rev-vdW-DF2 run on AlNb2Ta(110) slab [P4/mmm], slab thickness = 4.8 Å (remark: doubtful: it includes the strain energy of another functional's geometry) finished: surface energy σ = 2.26 J m⁻²
DFT-r2SCAN run on NiPt6Mn2(010) slab [Fmmm], slab thickness = 11.3 Å (remark: not the ground state) finished: N(E) within ~0.2 eV of EF = 0.750 states/eV per atom, electron spin polarization in an energy window around EF = 2.34 %, maximum local spin moment = 3.975 μ_B
DFT-PBEsol run on Ca3Hf2TaN6 [C2/m], (100) surface, 20.8 Å film finished: N(E) within ~0.2 eV of EF = 0.156 states/eV per atom
DFT-PBEsol run on CsPSSe2 [Immm], Bi at the Se position (Bi(Se)), substituted fraction x = 1/16 finished: total spin magnetic moment of the cell = 1 μ_B, maximum local spin moment = 0.235 μ_B
DFT-PBEsol run on B3N2P(100) slab [I-4m2], slab thickness = 8.3 Å finished: surface energy σ = 1.30 J m⁻²
HISS run on CoCdC2O6 [R-3], N at the O position (N(O)), substituted fraction x = 1/24 (remark: doubtful) finished: computed largest gap near EF = 3.916 eV
DFT-r2SCAN run on RuMn4Hf5(110) slab [P4/mmm], slab thickness = 6.7 Å finished: surface energy σ = 1.81 J m⁻²
PBEsol+DMFT run on Co2Cu2Al [R-3m], (10-11) surface, 8.8 Å film finished: largest paramagnetic-state d-shell local moment at long times = 1.020 μ_B, maximum equal-time d-shell moment = 1.635 μ_B, mass enhancement m*/m = 2.185
DFT-PBEsol run on Pb4SnS4Se [Cm], (010) surface, 8.4 Å film finished: ionisation energy = 4.47 eV
r2SCAN+D3(BJ) run on Pt5PdTe9S3 [Cm] finished: volume per atom = 24.2 Å³ per atom
DFT (LDA) run on TiNiCu2 [P4/nmm], (101) surface, 8.8 Å film finished: N(E) within ~0.2 eV of EF = 0.741 states/eV per atom
DFT-PBEsol run on W3GeSi5, (110) film, about 9 Å thick, with Pt for the outermost Ge finished: mean nearest-neighbour distance = 2.537 Å, thickness between the outermost atoms = 7.453 Å, minimum distance d_min from a substitution site to any atom in the rest of the slab = 2.607 Å
r2SCAN+rVV10 run on TiZn6 [R-3m] finished: volume per atom = 14.9 Å³ per atom
DFT-HSE06 run on ordered TiTa0.5Nb0.5C2(110) slab [P4mm], slab thickness = 4.4 Å finished: electron work function = 3.41 eV
PET-OMat-S (machine-learned potential) run on NbIr4Al5 [P4/mmm], (110) surface, 8.4 Å film finished: surface energy σ = 1.82 J m⁻²
vdW-DF2 run on Rh6MnCr [P4/mmm] finished: net magnetization = 0.44 μ_B/atom
DFT-HSE06 run on Al3Ga3S6TeSe2 [Cm] finished: volume per atom = 23.8 Å³ per atom
N12 run on Al3Zr2(100) slab [Fdd2], slab thickness = 4.8 Å (remark: doubtful: it includes the strain energy of another functional's geometry) finished: surface energy σ = 2.03 J m⁻²
LAK run on Ir4Mn [I4/m] (remark: not the ground state) finished: N(E) within ~0.4 eV of EF = 0.756 states/eV per atom, electron spin polarization in an energy window around EF = 28.39 %, maximum local spin moment = 3.705 μ_B
DFT-PBEsol run on antifluorite Mg2Ge, Cr at the Mg position (Cr(Mg)), substituted fraction x = 1/32 finished: total spin magnetic moment of the cell = 4 μ_B, maximum local spin moment = 3.579 μ_B
DFT-r2SCAN run on SnAg4Se5 [I4/m], neutral Ag vacancy defect (Vac(Ag)), supercell of 40 atoms finished: mean outward relaxation of the nearest neighbours around the defect = 0.110 Å, maximum host-atom displacement = 0.192 Å
DFT (LDA) run on AlZn2PtY4(11-20) slab [R-3m], slab thickness = 12.4 Å finished: N(E) within ~0.2 eV of EF = 0.707 states/eV per atom
DFT-PBEsol run on AlNi5Se2, neutral Ni on the Al site (Ni(Al)) in a sheet, supercell of 32 atoms (remark: doubtful) finished: total spin magnetic moment of the cell = 3.147 μ_B
DFT-HSE06 run on Rb3CsOBr2 [Immm] finished: average nearest-neighbor distance for cesium atoms = 2.865 Å
DFT-HSE06 run on Fe2Y3Ge7 [P2/m], Sb at the Ge position (Sb(Ge)) (site 4 of 4), substituted fraction x = 1/14 finished: substitution energy = 0.37 eV
v2-sregTM run on Fe5Cr2(101) slab [I4/mmm], slab thickness = 8.4 Å (remark: doubtful) finished: computed band gap = 0.00 eV
DFT-r2SCAN run on CdAs2(001) slab [P2_1/c], slab thickness = 12.3 Å finished: computed band gap = 0.32 eV [measured: bulk CdAs2 (tetragonal, I4122): band gap 1.0 eV]
vdW-DF2 run on In2PtY6 [P-62m] finished: N(E) within ~0.4 eV of EF = 1.418 states/eV per atom
DFT-PBEsol run on PtMgLiSb [F-43m], neutral Mg on the Li site (Mg(Li)), supercell of 32 atoms finished: N(E) within ~0.4 eV of EF = 0.244 states/eV per atom
DFT-r2SCAN run on ZrGe4SiN8 [R3m], neutral N vacancy (next to 3 Ge and 1 Si), 28-atom cell finished: mean outward relaxation of the nearest neighbours around the defect = 0.151 Å, maximum host-atom displacement = 0.602 Å
DFT-PBEsol run on Mn8NbHf3 [R3m], neutral Mn vacancy defect (Vac(Mn)) (site 3 of 4), supercell of 36 atoms finished: N(E) within ~0.4 eV of EF = 1.268 states/eV per atom, electron spin polarization in an energy window around EF = 17.33 %, total spin magnetic moment of the cell = 12.53 μ_B, maximum local spin moment = 0.945 μ_B
DFT-r2SCAN run on ZnAgAu2(10-10) slab [R-3m], slab thickness = 8.4 Å (remark: doubtful: the cells may differ in a second way, such as a distortion that only some of them made, so their differences needn't come from the stated change) finished: surface energy σ = 0.88 J m⁻²